Simulation summary

crystal, symmetry, method, result
ZrNbCu2Sn4, "P4mm, tetragonal", r²SCAN, ΔE_f -0.17 eV per atom
YCuZnGe2, "I-4m2, tetragonal", r²SCAN, interband contribution to ε_2 at 3 eV 15; interband contribution to ε_2 at 5 eV 9.8
SrAg3Co4O12, "Im-3, cubic", r2SCAN+U, g(E_F) 0.12 per eV per atom
Sr2YF8, P-1, r²SCAN, E_above_hull 79 meV/atom; E_coh 5.23 eV per atom; crystal density 4.57 g cm⁻³
Cr2IrB2, "Immm, orthorhombic", r²SCAN, paramagnetic Curie–Weiss temperature -872 K
NiAg3Au12, "P4/mmm, tetragonal", r²SCAN, g(E_F) 0.32 per eV per atom
LaGeF, "Cmcm, orthorhombic", r²SCAN, plasma frequency 1.87 eV; √⟨v_F²⟩ 3.55 ×10⁵ m/s; ρλ 56.0 ×10⁻¹⁶ Ω m²; smallest intraband plasma frequency 0.54 eV; maximum Drude plasma frequency 2.43 eV; best-axis ρλ 37.6 ×10⁻¹⁶ Ω m²
Zr3Cu4Sn4, "Immm, orthorhombic", r²SCAN, bare intraband plasma frequency ħω_p 3.10 eV; unscreened plasma energy (minimum over polarisation directions) 2.93 eV; lowest plasmon frequency 15.01 eV; solar absorptance at zero transmittance 48 %; fraction of daylight transmitted by a 10-nm-thick film 18 %; width of the photon-energy range with hyperbolic dispersion 0.00 eV